[DD-r2SCAN] 4H-carborundum, interstitial F atom, energetically preferred configuration in each charge state (remark: not checked against measurements): relaxation volume for q = -1, E_F at the VBM = 8.9 Å^3, relaxation volume ΔV_rel of the -1 charge state, Fermi energy at the conduction band edge = 8.4 Å^3, strain derivative of the defect formation energy, dE_f/dε, for biaxial tension in the (001) plane, q = -1, E_F at the VBM = -198 meV/%, strain sensitivity of the charged-state formation energy at the VBM, q = -1, uniaxial tensile stress along [100], signed per unit tensile strain = -79 meV/%
[r2SCAN] baddeleyite-type hafnium(IV) oxide, N–N complex (Nᵢ–Nᵢ), energetically preferred configuration in each charge state (remark: not checked against measurements): relaxation volume for q = +4, E_F at the VBM = 11.9 Å^3, relaxation volume ΔV_rel of the +4 charge state, Fermi energy at the conduction band edge = 15.4 Å^3, strain derivative of the defect formation energy, dE_f/dε, for biaxial tension in the (001) plane, q = +4, E_F at the VBM = -254 meV/%, strain sensitivity of the charged-state formation energy at the VBM, q = +4, uniaxial tensile stress along [100], signed per unit tensile strain = -52 meV/%
[DD-r2SCAN] elemental silicon, Mn–B complex (Mnᵢ–B_Si), energetically preferred configuration in each charge state: relaxation volume for q = +1, E_F at the VBM = -7.2 Å^3, relaxation volume ΔV_rel of the +1 charge state, Fermi energy at the conduction band edge = -9.9 Å^3, strain derivative of the defect formation energy, dE_f/dε, for biaxial tension in the (001) plane, q = +1, E_F at the VBM = 56 meV/%, minimum ∂E_form/∂ε over orientations, uniaxial tension along [110] with lateral relaxation, charge state +1, Fermi level at E_v = 15 meV/%, maximum strain derivative of the defect formation energy over orientations, uniaxial tension along [110], charge state +1, Fermi level at the VBM = 37 meV/%